Calculated properties

Compound, Space group, Theory, E_f [eV/atom]
RbPb2IO6, P21/c, r²SCAN, -1.05